Simulation summary

Calculations on a defect pair of hydrogen at an interstitial site and magnesium incorporated on the gallium sublattice in gallium arsenide (GaAs) (charge -1, spin 1/2, about Cs symmetry, nucleus: Ga with 4 As at 2.46 to 2.57 Å, 4.21 Å from the atom with the most spin) with DFT-HSE06 (remark: this charge is never the stable one; not fully relaxed) yield an atomic spin population (Voronoi partitioning) of 0.209 electrons, a N_s↑ − N_s↓ in the atom's PAW sphere of 0.088 electrons, an integrated p spin density inside the atomic PAW sphere of 0.103 electrons and a d-orbital spin population in the atom's PAW sphere of 0.002 electrons.
Calculations on Sc on Hf's site next to Sc on Hf's site in monoclinic HfO2 (space group P21/c) (charge -1, spin 1/2, about C1 symmetry, nucleus: Sc with 7 O at 2.06 to 2.26 Å, part of the defect, 2.14 Å from the atom with the most spin) with DD-PBE0 on HSE06 geometries (remark: this charge is never the stable one) yield an atomic spin population (Voronoi partitioning) of -0.011 electrons.